First-principles data

Cs4AuCuAs2 [C2/m], +1.5% [100] uniaxial strain, lateral dimensions fixed by r2SCAN → mean distance to the nearest neighbour 3.026 Å, shortest distance from As to its first shell of neighbours 2.330 Å, longest distance from As to its first shell of neighbours 2.510 Å
RbAgO2 [Pmmm], lattice parameters set to KAgO2 values by HSE06 → mean distance to the nearest neighbour 2.205 Å, mean distance from the Rb site to its 10 nearest neighbours 2.894 Å
Al7P2As5 [R3m], lattice parameters set to Ga7P2As5 values by r2SCAN → mean distance to the nearest neighbour 2.413 Å, mean distance from the Al site to its 4 nearest neighbours 2.427 Å
HfPd3Zn2 [P4/mmm], lattice parameters set to NbPd3Zn2 values by r2SCAN → mean distance to the nearest neighbour 2.662 Å, mean distance from the Hf site to its 12 nearest neighbours 2.860 Å
Ni5Pb [R32], lattice parameters set to Pd5Pb values by PBEsol → mean distance to the nearest neighbour 2.605 Å, mean distance from the Ni site to its 12 nearest neighbours 2.815 Å
BaCaS2 [R-3m], on the lattice of SrCaS2 by r2SCAN → mean distance to the nearest neighbour 2.882 Å, mean distance from the Ba site to its 6 nearest neighbours 3.056 Å
Ir4PdAuZn6 [I4/mmm], +2% [001] uniaxial strain, lateral dimensions fixed by r2SCAN → mean distance to the nearest neighbour 2.615 Å, shortest distance from Au to its first shell of neighbours 2.703 Å, longest distance from Au to its first shell of neighbours 3.068 Å
LaPtGe2Al [I4mm], on the lattice of LaPtGe2Si by r2SCAN → mean distance to the nearest neighbour 2.618 Å, mean distance from the Al site to its 5 nearest neighbours 2.575 Å
InGa4Sb5 [Imm2], on the lattice of InAl4Sb5 by r2SCAN → mean distance to the nearest neighbour 2.684 Å, mean distance from the Ga site to its 4 nearest neighbours 2.679 Å
ZnFeSb [P4/nmm], lattice parameters set to CuFeSb values by r2SCAN → mean distance to the nearest neighbour 2.643 Å, mean distance from the Zn site to its 9 nearest neighbours 2.682 Å
TiMo6 [R-3m], on the lattice of VMo6 by r2SCAN → mean distance to the nearest neighbour 2.674 Å, mean distance from the Ti site to its 8 nearest neighbours 2.720 Å
Pd3In [Pm-3m], +2% [001] uniaxial strain, lateral dimensions fixed by r2SCAN → mean distance to the nearest neighbour 2.828 Å, shortest distance from In to its first shell of neighbours 2.828 Å, longest distance from In to its first shell of neighbours 2.856 Å
YNbO4 [P2/c], +2.4% [100] uniaxial strain, lateral dimensions fixed by HSE06 → mean distance to the nearest neighbour 1.970 Å, shortest distance from O to its first shell of neighbours 1.852 Å, longest distance from O to its first shell of neighbours 1.974 Å
RbTaF6 [Fm-3m], +3% uniaxial strain along [111], other dimensions held by r2SCAN → mean distance to the nearest neighbour 2.027 Å, shortest distance from F to its first shell of neighbours 1.908 Å, longest distance from F to its first shell of neighbours 1.908 Å
SnBr4 [P-43m], lattice parameters set to SnCl4 values by HSE06+D3 → mean distance to the nearest neighbour 2.442 Å, mean distance from the Br site to its first shell of neighbours 2.442 Å
BeAu2SiTe4 [I-4], on the lattice of BeAg2SiTe4 by r2SCAN → mean distance to the nearest neighbour 2.561 Å, mean distance from the Au site to its 4 nearest neighbours 2.757 Å
Hf3V2CN4 [P3m1], lattice parameters set to Nb3V2CN4 values by PBEsol → mean distance to the nearest neighbour 2.132 Å, mean distance from the Hf site to its 6 nearest neighbours 2.217 Å
TiRu3 [P6_3/mmc] by r2SCAN → mean distance to the nearest neighbour 2.656 Å, lattice constant a 5.493 Å, lattice constant c 4.282 Å, mean distance from the Ru site to its 12 nearest neighbours 2.707 Å
zinc-blende BeTe, +6.75% shear, axes [110] and [001] by r2SCAN → mean distance to the nearest neighbour 2.409 Å, shortest distance from Be to its first shell of neighbours 2.409 Å, longest distance from Be to its first shell of neighbours 2.497 Å
Ta2PdSb3 [P-4m2], lattice parameters set to Zr2PdSb3 values by r2SCAN → mean distance to the nearest neighbour 2.922 Å, mean distance from the Ta site to its 9 nearest neighbours 3.003 Å
BaCu2GeS4 [P3121], +1.6% biaxial strain in the (0001) plane, other dimensions held by r2SCAN → mean distance to the nearest neighbour 2.398 Å, shortest distance from Ba to its first shell of neighbours 3.184 Å, longest distance from Ba to its first shell of neighbours 4.049 Å
La2Co3Ge [R-3m], lattice parameters set to La2Rh3Ge values by r2SCAN → mean distance to the nearest neighbour 2.692 Å, mean distance from the Co site to its 12 nearest neighbours 2.969 Å
Tl2Ga2AlAs5 [R3m], lattice parameters set to Tl2Ga2AlSb5 values by r2SCAN → mean distance to the nearest neighbour 2.671 Å, mean distance from the As site to its 4 nearest neighbours 2.758 Å
alpha-Bi2SeO5 [Aem2], +1.6% [001] uniaxial strain, lateral dimensions fixed by r²SCAN+D3(BJ) → mean distance to the nearest neighbour 1.929 Å, shortest distance from Bi to its first shell of neighbours 2.062 Å, longest distance from Bi to its first shell of neighbours 2.258 Å